Relaxed structures from a DFT study of interstitial B at the Si core of the basal 90° Shockley partial in SiC (P63mc)

They can include metastable forms and reference structures, such as a clean host or a free molecule. Learned potentials proposed many of the starting structures, and made any amorphous part.

The host after the guest has left (448 C and 448 Si atoms), relaxed in r2SCAN:
896
Lattice="19.5527 -20.1928 -1.5565 17.7566 20.1928 1.5522 0 0 12.3107" pbc="T T T"
Si 8.976 -2.385 -0.185
C 8.891 -5.502 -0.065
C 17.572 -17.967 -0.009
Si 19.366 -17.343 -0.005
C 19.451 -15.45 -0.009
Si 15.934 -14.797 -0.008
Si 21.24 -14.824 -0.01
C 15.967 -12.907 -0.011
C 21.281 -12.921 -0.013
Si 14.203 -12.276 -0.013
Si 19.51 -12.289 -0.011
Si 24.852 -12.309 -0.02
C 14.204 -10.402 -0.015
C 19.52 -10.397 -0.011
C 24.865 -10.397 -0.015
Si 12.429 -9.789 -0.019
Si 17.741 -9.767 -0.012
Si 23.084 -9.755 -0.012
Si 28.433 -9.761 -0.019
C 12.412 -7.915 -0.022
C 17.721 -7.874 -0.01
C 23.077 -7.844 -0.009
C 28.442 -7.83 -0.015
Si 8.884 -7.351 -0.039
Si 14.172 -7.282 -0.013
Si 19.49 -7.242 -0.008
Si 24.86 -7.196 -0.008
Si 30.236 -7.209 -0.017
C 14.132 -5.405 -0.008
C 19.437 -5.352 -0.004
C 24.834 -5.284 -0.003
C 30.263 -5.292 -0.019
Si 10.646 -4.886 -0.02
Si 5.41 -4.811 -0.022
Si 15.877 -4.748 -0.004
Si 21.201 -4.708 -0.003
Si 32.085 -4.698 -0.009
Si 26.622 -4.608 0.009
C 10.655 -3.055 -0.008
C 5.492 -2.925 -0.018
C 15.777 -2.856 0.006
C 21.082 -2.814 0.002
C 32.17 -2.793 -0.008
C 26.573 -2.661 0.038
Si 13.992 -2.253 0.006
Si 3.792 -2.238 0.012
Si 19.264 -2.198 0.004
Si 24.647 -2.122 0.011
Si 30.382 -2.138 -0.01
C 13.789 -0.366 0.032
C 19.042 -0.313 0.016
C 36.003 -0.305 0.004
C 30.674 -0.244 -0.001
Si 17.237 0.311 0.021
C 4.057 -0.345 0.074
Si 5.934 0.244 0.125
Si 11.994 0.229 0.073
Si 27.198 0.566 0.242
Si 9.407 0.205 1.203
C 8.073 -3.026 1.363
Si 25.111 0.536 1.408
C 8.968 2.096 1.414
C 20.23 -17.98 1.536
C 22.117 -15.466 1.53
C 16.803 -15.436 1.528
Si 23.918 -14.85 1.522
Si 18.581 -14.81 1.529
C 13.324 -12.882 1.526
C 18.621 -12.914 1.527
C 23.952 -12.939 1.521
Si 16.855 -12.282 1.527
Si 22.177 -12.295 1.526
C 11.549 -10.406 1.52
C 16.859 -10.399 1.526
C 22.191 -10.394 1.527
C 27.539 -10.408 1.52
Si 9.772 -9.803 1.516
Si 15.084 -9.776 1.524
Si 20.408 -9.762 1.528
Si 25.76 -9.753 1.524
C 9.765 -7.939 1.507
C 15.064 -7.893 1.524
C 20.392 -7.862 1.53
C 25.763 -7.831 1.529
Si 11.53 -7.323 1.523
Si 16.825 -7.257 1.529
Si 22.169 -7.224 1.531
Si 27.549 -7.186 1.527
C 6.257 -5.454 1.514
C 11.511 -5.462 1.528
C 16.775 -5.371 1.534
C 22.122 -5.329 1.535
C 27.558 -5.264 1.53
Si 8.031 -4.875 1.456
Si 13.244 -4.786 1.53
Si 18.529 -4.726 1.537
Si 23.896 -4.673 1.536
Si 29.386 -4.657 1.535
C 2.89 -2.87 1.542
C 13.17 -2.896 1.544
C 18.416 -2.833 1.545
C 23.783 -2.78 1.54
C 29.456 -2.759 1.541
Si 6.374 -2.357 1.527
Si 11.398 -2.31 1.527
Si 16.613 -2.217 1.548
Si 21.945 -2.174 1.54
Si 33.118 -2.182 1.542
C 21.7 -0.292 1.544
C 33.356 -0.286 1.536
Si 19.899 0.329 1.549
Si 35.162 0.335 1.542
C 19.726 2.221 1.544
C 24.907 2.385 1.533
Si 5.181 2.797 1.545
Si 10.753 2.757 1.517
Si 16.155 2.821 1.55
Si 21.47 2.865 1.54
C 5.247 4.698 1.536
C 10.687 4.66 1.531
C 16.068 4.712 1.544
C 21.395 4.75 1.54
C 31.916 4.777 1.543
C 26.655 4.871 1.541
Si 7.055 5.308 1.509
Si 12.469 5.315 1.54
Si 17.838 5.355 1.543
Si 23.145 5.407 1.539
Si 28.42 5.463 1.541
C 7.076 7.23 1.526
C 12.443 7.226 1.54
C 17.798 7.25 1.542
C 23.117 7.286 1.536
C 28.424 7.327 1.534
Si 10.654 7.854 1.537
Si 16.013 7.869 1.542
Si 21.341 7.889 1.539
Si 26.648 7.921 1.533
C 10.658 9.772 1.541
C 16.007 9.764 1.543
C 21.328 9.767 1.539
C 26.643 9.782 1.529
Si 14.23 10.4 1.543
Si 19.558 10.396 1.541
Si 24.867 10.387 1.534
C 14.252 12.307 1.546
C 19.572 12.287 1.544
C 24.866 12.254 1.532
Si 16.041 12.928 1.546
Si 21.348 12.9 1.54
C 16.097 14.823 1.55
C 21.391 14.782 1.543
Si 27.658 -2.086 1.555
C 11.157 -0.421 1.594
C 1.346 -0.317 1.554
C 16.395 -0.331 1.57
C 28.155 -0.24 1.592
Si 3.153 0.303 1.57
Si 14.573 0.285 1.59
Si 29.925 0.395 1.598
C 3.352 2.195 1.553
C 14.383 2.178 1.553
C 30.077 2.284 1.555
Si 31.848 2.892 1.556
Si 26.641 3.023 1.559
Si 17.893 15.449 1.55
C 18.005 17.346 1.558
Si 16.255 17.992 1.558
C 6.746 -0.521 1.76
C 8.278 -0.526 2.473
Si 8.81 -2.356 2.906
Si 8.883 -7.337 3.042
C 8.879 -5.477 3.018
Si 10.619 -4.83 3.049
C 26.578 -2.692 3.035
Si 24.69 -2.107 3.047
C 24.413 -0.227 3.019
Si 7.941 2.719 2.973
C 7.953 4.642 3.026
C 17.576 -17.967 3.07
Si 19.365 -17.342 3.072
C 19.45 -15.449 3.069
Si 15.945 -14.784 3.067
Si 21.239 -14.822 3.067
C 15.975 -12.898 3.066
C 21.281 -12.92 3.065
Si 14.208 -12.275 3.065
Si 19.509 -12.288 3.067
Si 24.854 -12.311 3.058
C 14.206 -10.402 3.064
C 19.52 -10.396 3.067
C 24.867 -10.399 3.063
Si 12.431 -9.793 3.06
Si 17.741 -9.767 3.067
Si 23.084 -9.755 3.066
Si 28.433 -9.76 3.061
C 12.419 -7.925 3.057
C 17.721 -7.874 3.068
C 23.078 -7.844 3.069
C 28.443 -7.831 3.067
Si 14.174 -7.283 3.062
Si 19.491 -7.241 3.07
Si 24.86 -7.197 3.068
Si 30.236 -7.207 3.074
C 14.135 -5.406 3.065
C 19.439 -5.351 3.074
C 24.835 -5.286 3.07
C 30.265 -5.291 3.084
Si 5.41 -4.816 3.064
Si 15.876 -4.747 3.073
Si 21.205 -4.705 3.076
Si 32.091 -4.702 3.077
Si 26.626 -4.62 3.057
C 5.497 -2.938 3.073
C 10.577 -2.936 3.057
C 15.772 -2.854 3.083
C 21.092 -2.811 3.083
C 32.187 -2.809 3.086
Si 3.786 -2.247 3.082
Si 13.981 -2.248 3.088
Si 19.273 -2.199 3.084
Si 30.418 -2.106 3.09
C 13.7 -0.366 3.144
C 3.972 -0.349 3.113
C 19.07 -0.314 3.092
C 30.787 -0.255 3.1
C 36.011 -0.305 3.083
Si 5.766 0.241 3.148
Si 0.508 0.32 3.098
Si 17.259 0.311 3.096
Si 22.576 0.361 3.058
Si 32.535 0.353 3.096
C 6.067 2.132 3.069
C 11.663 2.12 3.088
C 17.075 2.204 3.086
C 22.356 2.248 3.079
C 32.705 2.248 3.083
C 27.496 2.423 3.084
Si 2.486 2.831 3.095
Si 13.454 2.782 3.092
Si 18.83 2.842 3.083
Si 24.071 2.932 3.088
Si 34.479 2.866 3.083
Si 29.261 2.982 3.092
C 13.377 4.681 3.081
C 18.742 4.729 3.081
C 24.029 4.806 3.085
C 29.295 4.85 3.073
Si 9.758 5.279 3.065
Si 15.157 5.334 3.083
Si 20.502 5.373 3.079
Si 31.063 5.434 3.082
Si 25.777 5.463 3.08
C 9.757 7.208 3.075
C 15.122 7.238 3.081
C 20.463 7.262 3.078
C 25.765 7.326 3.074
Si 7.977 7.863 3.068
Si 13.333 7.859 3.081
Si 18.683 7.878 3.08
Si 23.991 7.91 3.075
Si 29.309 7.924 3.075
C 13.332 9.765 3.082
C 18.672 9.765 3.08
C 23.981 9.776 3.074
Si 11.553 10.417 3.08
Si 16.899 10.398 3.082
Si 22.21 10.393 3.077
C 11.57 12.341 3.084
C 16.92 12.296 3.084
C 22.216 12.273 3.078
Si 13.368 12.947 3.084
Si 18.7 12.918 3.083
Si 23.99 12.871 3.071
C 13.415 14.846 3.087
C 18.755 14.807 3.087
Si 20.54 15.428 3.084
Si 15.224 15.464 3.09
C 15.331 17.363 3.094
Si 18.913 17.979 3.097
Si 11.822 0.22 3.19
Si 27.849 0.596 3.249
Si 8.34 0.214 4.295
C 8.059 -3.005 4.496
C 8.795 2.082 4.504
C 20.227 -17.979 4.612
Si 22.035 -17.359 4.614
C 22.116 -15.464 4.605
C 16.803 -15.436 4.607
Si 18.581 -14.81 4.608
Si 23.917 -14.849 4.598
C 13.324 -12.883 4.603
C 18.621 -12.914 4.606
C 23.952 -12.938 4.597
Si 16.855 -12.282 4.606
Si 22.177 -12.295 4.603
C 11.549 -10.407 4.599
C 16.859 -10.398 4.606
C 22.191 -10.394 4.605
C 27.539 -10.409 4.598
Si 9.773 -9.804 4.592
Si 15.083 -9.775 4.603
Si 20.409 -9.76 4.606
Si 25.761 -9.753 4.602
C 9.766 -7.941 4.58
C 15.063 -7.891 4.604
C 20.395 -7.859 4.608
C 25.762 -7.83 4.606
Si 11.529 -7.321 4.587
Si 16.825 -7.256 4.607
Si 22.173 -7.22 4.608
Si 27.547 -7.179 4.605
C 6.258 -5.46 4.596
C 11.509 -5.457 4.582
C 16.774 -5.371 4.611
C 22.132 -5.321 4.612
C 27.54 -5.247 4.609
Si 8.022 -4.866 4.555
Si 13.25 -4.798 4.604
Si 18.529 -4.726 4.613
Si 23.912 -4.659 4.611
Si 29.345 -4.603 4.61
C 2.892 -2.865 4.623
C 13.183 -2.918 4.615
C 18.415 -2.834 4.618
C 23.829 -2.75 4.615
C 29.351 -2.629 4.614
Si 11.417 -2.364 4.627
Si 6.378 -2.298 4.609
Si 16.615 -2.218 4.621
Si 21.972 -2.17 4.617
Si 33.139 -2.181 4.615
Si 27.396 -2.061 4.613
C 1.357 -0.317 4.649
C 16.41 -0.332 4.629
C 21.76 -0.287 4.62
C 33.387 -0.291 4.619
C 26.897 -0.234 4.615
Si 14.599 0.286 4.643
Si 19.926 0.33 4.624
Si 35.167 0.334 4.623
Si 25.168 0.408 4.616
Si 29.859 0.551 4.617
C 3.365 2.189 4.637
C 14.4 2.18 4.625
C 19.729 2.219 4.622
C 24.955 2.297 4.617
C 30.133 2.406 4.617
Si 10.683 2.685 4.6
Si 5.2 2.783 4.63
Si 16.164 2.824 4.623
Si 21.471 2.863 4.619
Si 31.88 2.929 4.619
Si 26.651 3.012 4.616
C 10.654 4.619 4.611
C 5.254 4.688 4.616
C 16.073 4.713 4.62
C 21.395 4.75 4.618
C 31.938 4.807 4.618
C 26.655 4.866 4.615
Si 7.062 5.295 4.588
Si 12.452 5.295 4.617
Si 17.841 5.356 4.619
Si 23.141 5.417 4.616
Si 28.423 5.461 4.616
C 7.079 7.223 4.604
C 12.435 7.215 4.618
C 17.8 7.251 4.619
C 23.114 7.293 4.615
C 28.424 7.328 4.614
Si 10.652 7.854 4.614
Si 16.014 7.869 4.619
Si 21.339 7.891 4.617
Si 26.649 7.924 4.612
C 10.657 9.772 4.618
C 16.008 9.764 4.62
C 21.326 9.769 4.617
C 26.643 9.783 4.608
Si 14.231 10.401 4.62
Si 19.557 10.397 4.619
Si 24.867 10.39 4.611
C 14.253 12.307 4.622
C 19.571 12.287 4.622
C 24.867 12.259 4.609
Si 16.042 12.927 4.623
Si 21.346 12.9 4.619
C 16.099 14.822 4.626
C 21.389 14.781 4.621
Si 17.894 15.449 4.627
C 18.008 17.347 4.635
Si 16.259 17.992 4.635
C 6.594 -0.402 4.69
Si 3.179 0.298 4.671
C 11.026 -0.534 4.838
C 9.484 -0.553 5.514
Si 8.976 -2.385 5.971
Si 27.849 0.595 5.982
C 19.451 -15.45 6.148
Si 15.934 -14.797 6.142
Si 21.24 -14.824 6.146
C 15.967 -12.907 6.143
C 21.281 -12.921 6.143
Si 14.203 -12.276 6.142
Si 19.51 -12.288 6.144
Si 24.852 -12.309 6.136
C 14.204 -10.402 6.142
C 19.52 -10.396 6.145
C 24.865 -10.398 6.141
Si 12.429 -9.789 6.138
Si 17.742 -9.767 6.145
Si 23.084 -9.755 6.143
Si 28.433 -9.761 6.137
C 12.412 -7.915 6.134
C 17.722 -7.874 6.146
C 23.078 -7.844 6.147
C 28.443 -7.831 6.142
Si 8.884 -7.351 6.117
Si 14.172 -7.282 6.143
Si 19.491 -7.241 6.147
Si 24.86 -7.197 6.146
Si 30.236 -7.207 6.137
C 8.89 -5.502 6.091
C 14.132 -5.405 6.147
C 30.265 -5.291 6.135
Si 10.646 -4.886 6.136
Si 5.41 -4.811 6.134
Si 21.205 -4.704 6.149
Si 32.091 -4.702 6.144
C 10.654 -3.055 6.147
C 5.492 -2.924 6.137
C 21.091 -2.81 6.15
C 32.187 -2.809 6.143
Si 30.418 -2.105 6.139
C 30.788 -0.254 6.136
Si 32.536 0.352 6.143
C 11.69 2.121 6.143
C 27.496 2.422 6.148
Si 7.952 2.723 6.092
Si 24.072 2.932 6.146
Si 29.261 2.982 6.142
C 7.957 4.646 6.126
C 24.029 4.806 6.147
Si 9.759 5.283 6.145
Si 7.977 7.863 6.146
C 17.573 -17.967 6.15
Si 19.366 -17.343 6.152
C 19.439 -5.351 6.15
C 24.835 -5.286 6.151
Si 15.876 -4.748 6.151
Si 26.626 -4.62 6.163
C 15.776 -2.857 6.159
C 26.578 -2.693 6.191
Si 13.991 -2.254 6.161
Si 3.791 -2.237 6.168
Si 19.272 -2.199 6.155
Si 24.69 -2.107 6.182
C 13.787 -0.366 6.185
C 4.055 -0.345 6.23
C 19.063 -0.314 6.157
C 36.004 -0.305 6.167
C 24.414 -0.227 6.214
Si 11.993 0.229 6.228
Si 0.496 0.322 6.177
Si 17.247 0.311 6.169
Si 22.577 0.361 6.179
C 6.098 2.141 6.185
C 17.071 2.203 6.165
C 22.356 2.248 6.159
C 32.705 2.248 6.156
Si 13.466 2.794 6.154
Si 18.829 2.841 6.161
Si 34.48 2.866 6.16
C 13.382 4.687 6.156
C 18.741 4.729 6.158
C 29.295 4.85 6.16
Si 15.16 5.338 6.157
Si 20.501 5.372 6.156
Si 31.063 5.434 6.153
Si 25.777 5.463 6.151
C 9.758 7.21 6.152
C 15.124 7.239 6.157
C 20.463 7.262 6.156
C 25.765 7.326 6.151
Si 13.334 7.858 6.156
Si 18.683 7.878 6.158
Si 23.991 7.91 6.153
Si 29.309 7.923 6.154
C 13.334 9.763 6.158
C 18.672 9.765 6.158
C 23.981 9.776 6.151
Si 11.555 10.413 6.158
Si 16.899 10.398 6.16
Si 22.21 10.393 6.155
C 11.575 12.329 6.161
C 16.919 12.296 6.162
C 22.216 12.273 6.156
Si 13.371 12.943 6.163
Si 18.7 12.918 6.161
Si 23.991 12.868 6.15
C 13.423 14.838 6.166
C 18.755 14.809 6.165
Si 20.54 15.431 6.164
Si 15.229 15.461 6.167
C 15.344 17.358 6.173
Si 18.914 17.979 6.178
Si 5.933 0.244 6.28
Si 9.407 0.205 7.358
C 8.073 -3.026 7.518
Si 8.03 -4.875 7.611
C 28.154 -0.24 7.64
Si 29.925 0.395 7.636
C 8.968 2.096 7.569
C 20.229 -17.981 7.693
C 22.117 -15.466 7.686
C 16.796 -15.437 7.684
Si 23.918 -14.85 7.678
Si 18.578 -14.81 7.684
C 13.32 -12.892 7.68
C 18.619 -12.915 7.683
C 23.952 -12.939 7.677
Si 16.852 -12.285 7.682
Si 22.177 -12.295 7.681
C 11.549 -10.409 7.678
C 16.858 -10.401 7.682
C 22.191 -10.394 7.683
C 27.54 -10.408 7.676
Si 9.773 -9.804 7.672
Si 15.083 -9.777 7.681
Si 20.408 -9.762 7.684
Si 25.76 -9.753 7.679
C 9.766 -7.94 7.663
C 15.064 -7.894 7.68
C 20.393 -7.862 7.686
C 25.763 -7.831 7.684
Si 11.53 -7.323 7.679
Si 16.825 -7.257 7.685
Si 22.169 -7.224 7.686
Si 27.549 -7.186 7.684
C 6.257 -5.454 7.67
C 11.51 -5.463 7.684
C 16.774 -5.371 7.689
C 22.122 -5.329 7.688
C 27.558 -5.264 7.688
Si 13.243 -4.786 7.685
Si 18.529 -4.726 7.69
Si 23.896 -4.673 7.687
Si 29.386 -4.657 7.685
C 2.89 -2.87 7.699
C 13.17 -2.896 7.699
C 18.416 -2.833 7.694
C 23.783 -2.779 7.689
C 29.456 -2.759 7.686
Si 6.374 -2.357 7.682
Si 11.398 -2.31 7.682
Si 16.613 -2.217 7.7
Si 21.945 -2.174 7.692
Si 33.118 -2.182 7.69
Si 27.658 -2.086 7.672
C 11.157 -0.42 7.749
C 1.346 -0.317 7.713
C 16.395 -0.331 7.716
C 21.7 -0.292 7.693
C 33.356 -0.286 7.705
Si 3.153 0.303 7.727
Si 14.573 0.285 7.74
Si 19.899 0.329 7.696
Si 35.162 0.335 7.707
C 3.352 2.195 7.709
C 14.383 2.178 7.707
C 19.726 2.221 7.699
C 30.077 2.284 7.68
C 24.907 2.385 7.701
Si 5.181 2.797 7.701
Si 10.753 2.757 7.671
Si 16.155 2.821 7.702
Si 21.47 2.865 7.698
Si 31.848 2.892 7.681
Si 26.642 3.022 7.674
C 5.247 4.698 7.692
C 10.687 4.66 7.687
C 16.068 4.712 7.698
C 21.395 4.75 7.696
C 31.916 4.777 7.693
C 26.655 4.871 7.69
Si 7.055 5.308 7.664
Si 12.469 5.315 7.695
Si 17.838 5.355 7.697
Si 23.145 5.407 7.693
Si 28.42 5.463 7.691
C 7.077 7.23 7.682
C 12.443 7.226 7.696
C 17.798 7.25 7.696
C 23.117 7.286 7.693
C 28.424 7.327 7.694
Si 10.654 7.853 7.693
Si 16.013 7.869 7.697
Si 21.341 7.889 7.694
Si 26.648 7.921 7.692
C 10.658 9.771 7.696
C 16.007 9.763 7.698
C 21.328 9.767 7.694
C 26.643 9.782 7.687
Si 14.23 10.4 7.699
Si 19.558 10.396 7.697
Si 24.866 10.387 7.69
C 14.253 12.306 7.703
C 19.572 12.287 7.699
C 24.866 12.254 7.687
Si 16.041 12.927 7.703
Si 21.347 12.9 7.696
C 16.098 14.821 7.707
C 21.39 14.782 7.698
Si 17.893 15.449 7.706
C 18.006 17.346 7.715
Si 16.257 17.991 7.714
Si 25.111 0.537 7.826
C 6.746 -0.521 7.915
C 8.278 -0.526 8.628
Si 27.198 0.566 8.99
Si 8.81 -2.356 9.061
Si 7.942 2.72 9.128
C 17.565 -17.967 9.225
Si 19.362 -17.342 9.228
C 19.447 -15.45 9.224
Si 15.938 -14.792 9.223
Si 21.238 -14.823 9.223
C 15.968 -12.906 9.222
C 21.279 -12.921 9.22
Si 14.202 -12.281 9.22
Si 19.508 -12.289 9.222
Si 24.854 -12.311 9.213
C 14.205 -10.407 9.219
C 19.519 -10.397 9.222
C 24.867 -10.399 9.218
Si 12.431 -9.794 9.215
Si 17.741 -9.768 9.222
Si 23.085 -9.755 9.221
Si 28.433 -9.76 9.217
C 12.419 -7.926 9.212
C 17.72 -7.875 9.223
C 23.078 -7.844 9.224
C 28.442 -7.83 9.224
Si 8.883 -7.338 9.197
Si 14.174 -7.283 9.217
Si 19.49 -7.242 9.225
Si 24.86 -7.196 9.222
Si 30.236 -7.209 9.229
C 8.88 -5.478 9.174
C 14.135 -5.406 9.22
C 19.436 -5.352 9.229
C 24.834 -5.284 9.224
C 30.263 -5.292 9.238
Si 5.41 -4.817 9.22
Si 10.619 -4.83 9.204
Si 15.876 -4.746 9.228
Si 21.202 -4.708 9.228
Si 32.085 -4.698 9.23
Si 26.622 -4.608 9.212
C 5.497 -2.939 9.229
C 10.577 -2.935 9.212
C 15.773 -2.853 9.236
C 21.083 -2.814 9.231
C 32.169 -2.793 9.237
C 26.572 -2.661 9.188
Si 3.787 -2.247 9.238
Si 13.982 -2.247 9.243
Si 19.266 -2.197 9.234
Si 24.646 -2.122 9.218
Si 30.382 -2.138 9.238
C 19.049 -0.313 9.233
C 36.009 -0.305 9.246
C 30.673 -0.243 9.236
Si 17.249 0.311 9.244
Si 32.535 0.371 9.232
C 6.068 2.132 9.224
C 11.663 2.12 9.243
C 17.07 2.204 9.239
C 22.344 2.246 9.244
C 32.684 2.254 9.235
C 27.498 2.386 9.205
Si 13.454 2.782 9.246
Si 18.824 2.843 9.236
Si 24.062 2.934 9.246
Si 34.475 2.868 9.235
Si 29.244 2.953 9.2
C 7.953 4.642 9.182
C 13.377 4.681 9.236
C 18.74 4.73 9.235
C 24.025 4.804 9.244
C 29.289 4.819 9.228
Si 9.758 5.279 9.221
Si 15.157 5.334 9.238
Si 20.499 5.375 9.233
Si 25.778 5.45 9.234
Si 31.055 5.423 9.228
C 9.757 7.208 9.23
C 15.122 7.238 9.236
C 20.462 7.263 9.233
C 25.766 7.316 9.232
Si 7.977 7.863 9.224
Si 13.333 7.859 9.237
Si 18.682 7.878 9.234
Si 23.991 7.907 9.231
Si 29.307 7.92 9.232
C 13.332 9.765 9.238
C 18.672 9.765 9.236
C 23.982 9.773 9.229
Si 11.553 10.417 9.236
Si 16.899 10.398 9.237
Si 22.21 10.392 9.233
C 11.57 12.341 9.239
C 16.92 12.296 9.24
C 22.217 12.272 9.234
Si 13.368 12.947 9.241
Si 18.7 12.918 9.239
Si 23.991 12.87 9.226
C 13.415 14.846 9.246
C 18.755 14.807 9.243
Si 20.54 15.428 9.24
Si 15.224 15.464 9.245
C 13.702 -0.366 9.297
C 3.973 -0.349 9.269
C 24.25 -0.268 9.263
Si 5.767 0.241 9.304
Si 11.823 0.22 9.344
Si 0.509 0.32 9.257
Si 22.488 0.351 9.252
Si 2.486 2.831 9.251
C 15.331 17.363 9.252
Si 18.913 17.979 9.254
Si 8.341 0.214 10.45
Si 9.773 -9.806 10.746
C 9.767 -7.942 10.735
Si 11.529 -7.321 10.742
C 11.509 -5.457 10.737
Si 8.022 -4.866 10.71
C 8.059 -3.005 10.652
C 8.796 2.082 10.659
Si 7.063 5.295 10.744
C 20.226 -17.979 10.765
Si 22.035 -17.359 10.768
C 22.116 -15.464 10.76
C 16.797 -15.437 10.762
Si 18.579 -14.811 10.763
Si 23.917 -14.849 10.753
C 13.32 -12.893 10.76
C 18.619 -12.915 10.761
C 23.952 -12.938 10.752
Si 16.852 -12.285 10.761
Si 22.177 -12.295 10.758
C 11.549 -10.41 10.752
C 16.858 -10.401 10.76
C 22.19 -10.394 10.76
C 27.538 -10.409 10.753
Si 15.083 -9.776 10.758
Si 20.408 -9.762 10.761
Si 25.76 -9.753 10.757
C 15.063 -7.892 10.758
C 20.393 -7.862 10.763
C 25.761 -7.829 10.761
Si 16.824 -7.257 10.762
Si 22.169 -7.224 10.764
Si 27.543 -7.177 10.761
C 6.258 -5.46 10.751
C 16.773 -5.371 10.766
C 22.124 -5.328 10.767
C 27.535 -5.24 10.765
Si 13.25 -4.797 10.759
Si 18.528 -4.726 10.768
Si 23.901 -4.674 10.767
Si 29.34 -4.614 10.765
C 2.893 -2.865 10.778
C 13.185 -2.917 10.771
C 18.414 -2.833 10.774
C 23.798 -2.78 10.77
C 29.343 -2.646 10.769
Si 11.418 -2.363 10.783
Si 6.378 -2.298 10.765
Si 16.614 -2.216 10.776
Si 21.939 -2.174 10.772
Si 33.123 -2.182 10.771
Si 27.405 -2.038 10.769
C 6.595 -0.402 10.845
C 1.362 -0.318 10.804
C 16.407 -0.33 10.784
C 21.648 -0.296 10.775
C 33.346 -0.284 10.774
C 27.018 -0.176 10.771
Si 3.181 0.298 10.827
Si 14.597 0.287 10.799
Si 19.87 0.327 10.779
Si 35.159 0.335 10.778
Si 25.094 0.386 10.772
Si 30.128 0.533 10.773
C 3.366 2.189 10.793
C 14.398 2.18 10.78
C 19.713 2.221 10.777
C 24.954 2.281 10.772
C 30.073 2.339 10.773
Si 10.684 2.684 10.755
Si 5.201 2.783 10.785
Si 16.161 2.824 10.779
Si 21.455 2.868 10.775
Si 31.872 2.924 10.774
Si 26.666 2.97 10.772
C 10.655 4.619 10.766
C 5.254 4.688 10.772
C 16.072 4.713 10.775
C 21.389 4.753 10.773
C 26.658 4.832 10.771
C 31.917 4.79 10.773
Si 12.452 5.295 10.772
Si 17.84 5.356 10.775
Si 23.136 5.419 10.772
Si 28.421 5.44 10.771
C 7.079 7.222 10.759
C 12.435 7.215 10.773
C 17.799 7.251 10.774
C 23.112 7.293 10.77
C 28.424 7.311 10.77
Si 10.652 7.854 10.769
Si 16.014 7.869 10.775
Si 21.337 7.892 10.772
Si 26.649 7.917 10.767
C 10.657 9.772 10.773
C 16.007 9.764 10.776
C 21.326 9.769 10.772
C 26.644 9.777 10.763
Si 14.23 10.402 10.776
Si 19.556 10.397 10.775
Si 24.868 10.387 10.767
C 14.253 12.308 10.779
C 19.571 12.287 10.777
C 24.868 12.257 10.764
Si 16.042 12.928 10.779
Si 21.347 12.899 10.774
C 16.098 14.824 10.783
C 21.39 14.78 10.777
Si 17.894 15.45 10.783
C 18.006 17.348 10.792
Si 16.256 17.992 10.791
C 11.028 -0.534 10.993
C 9.485 -0.553 11.669
Si 7.953 2.723 12.247
C 24.251 -0.268 12.281
Si 0.497 0.322 12.328
Si 22.489 0.351 12.297
Si 32.536 0.371 12.318
C 6.099 2.141 12.34
C 11.69 2.121 12.299
C 17.066 2.203 12.322
C 22.344 2.246 12.305
C 32.684 2.253 12.314
C 27.498 2.386 12.339
Si 13.466 2.794 12.311
Si 18.822 2.842 12.318
Si 24.062 2.934 12.298
Si 34.476 2.868 12.318
Si 29.244 2.953 12.345
C 7.957 4.646 12.281
C 13.382 4.687 12.312
C 18.739 4.73 12.315
C 24.025 4.804 12.299
C 29.289 4.819 12.315
Si 9.759 5.283 12.3
Si 15.16 5.337 12.313
Si 20.498 5.374 12.313
Si 25.778 5.45 12.307
Si 31.055 5.423 12.318
C 9.758 7.21 12.307
C 15.124 7.239 12.313
C 20.461 7.263 12.312
C 25.766 7.316 12.304
Si 7.977 7.863 12.301
Si 13.334 7.858 12.311
Si 18.682 7.878 12.313
Si 23.991 7.907 12.307
Si 29.307 7.919 12.308
C 13.334 9.763 12.313
C 18.672 9.765 12.314
C 23.982 9.774 12.306
Si 11.555 10.413 12.313
Si 16.898 10.398 12.315
Si 22.21 10.392 12.31
C 11.575 12.331 12.317
C 16.919 12.297 12.318
C 22.217 12.272 12.311
Si 13.37 12.946 12.318
Si 18.701 12.918 12.317
Si 23.992 12.867 12.305
C 13.418 14.847 12.322
C 18.755 14.809 12.32
Si 20.541 15.43 12.319
Si 15.226 15.464 12.323
C 15.332 17.364 12.328
Si 18.915 17.979 12.334
